First-principles data

Within DFT (r2SCAN), the (10-10) surface plane of Ba2Ca7 [No. 162] (11.9 Å film) is found to have an average DOS within approximately ±0.2 eV of the Fermi level of 1.472 states/eV per atom.
Within DFT (r2SCAN), the (010) surface plane of CaIr2B2 [No. 70] (6.9 Å film) is found to have a work function Φ of 4.4 eV.